First-principles data

Task: estimate the r2SCAN result for PbRu(PO4)2 (space group C2/m).
Answer: cell volume per atom 13.0 A^3/atom

Task: estimate the r2SCAN result for monoclinic As4Mg3Zn2 (space group C2/m, #12).
Answer: formation enthalpy -0.43 eV per atom

Task: estimate the r2SCAN result for trigonal ordered Cd0.5Zn0.5S (space group P3m1, #156).
Answer: mh (∥ ab) 0.97 m_e and mh* along c 1.9 m_e

Task: estimate the r²SCAN+rVV10 shifted to the HSE06 gap result for monoclinic F5GeIn (space group C2/m, #12).
Answer: n∞ 1.64, ion-clamped dielectric constant 2.69, index of refraction n for 589 nm light 1.67, long-wavelength birefringence 0.050, 589 nm birefringence 0.046 and V-number 31

Q: What does r²SCAN+U give for Li2FeIn(P2O7)2 (space group P1)?
A: The distance to the convex hull is 0.0 meV per atom and the mass per unit volume is 3.30 g/cm^3.

Task: estimate the r²SCAN shifted to the HSE06 gap result for KBe2AlF8 (space group R-3m).
Answer: E_onset (direct absorption, α = 1/μm) 9.16 eV, calculated absorption threshold measured from the band-gap energy 0.17 eV, E_onset (direct absorption, α = 10/μm) 10.80 eV, coefficient of direct absorption for 589 nm light 0.00 per μm and ideal solar cell efficiency η (thickness L = 0.5 μm, direct absorption) 0.0 %

Q: What does r2SCAN give for tetragonal La2Mg3Y (space group P4/mmm, #123)?
A: The reflectivity (450 nm) is 58 %, the reflectivity (550 nm) is 57 %, the reflectivity (633 nm) is 63 % and the reflectivity (650 nm) is 63 %.

Task: estimate the r2SCAN result for orthorhombic AlCr5Nb6 (space group Immm, #71).
Answer: resistivity–mean free path product along the worst axis 13.3 ×10⁻¹⁶ Ω m² and transport spin polarization -18 %